With B3LYP-D4/C-PCM with 12 explicit outer waters, we obtain for [La(H<sub>2</sub>PO<sub>4</sub>)(H<sub>2</sub>O)<sub>8</sub>]2+ (solvent: water) (tricapped trigonal prismatic, singlet, ligand bound by 1 phosphoryl O, protonated at phosphoryl O ×2; ligand, in any protonation state: phosphate) a d<sub>av</sub>(La–O_phosphoryl) of 2.541 angstrom, a mean bond length ⟨La–O<sub>w</sub>⟩ of 2.681 angstrom, a hydrogen-bond number N<sub>HB</sub> (donor: solute, acceptor: outer waters) of 11 and a number of HOH···solute hydrogen bonds from the outer waters of 6.